Calculated properties

Σ9 (221)[1-10] symmetric tilt grain boundary in CsCl-type NiAl
functional: GGA-PBEsol
remark: not checked against measurements; a lower structure may exist; the cut leaves faces that lie above the crystal's plain ones
work of separation: 4.16 J/m^2

fcc Au Σ29(520)/[001] symmetric tilt boundary
functional: r²SCAN
remark: not checked against measurements; may depend on the cell's size
work of separation: 1.69 J/m^2

Σ9 (221)[1-10] symmetric tilt grain boundary in bcc W
functional: GGA-PBEsol
remark: not checked against measurements
work of separation: 5.15 J/m^2

the Σ37 (743)[-111] symmetric tilt grain boundary in fcc Rh
functional: RPBE
remark: not checked against measurements
work of separation: 3.06 J/m^2